DFT results

compound & space group & system & functional & remark & band gap (from the highest filled to the lowest empty level, so zero if the guest adds carriers, at r2SCAN's highest stress) [eV] \\
\hline
indium phosphide (InP) & No. 216 & ordered alloy formed by replacing 1 out of every 8 P atoms with Si, F-43m In$_{8}$P$_{7}$Si cell, zero net charge, (111)[11-2] shear deformation with all other strains free to relax & DFT-r2SCAN & on a coarse k-mesh that may miss the band edges & 0.00 \\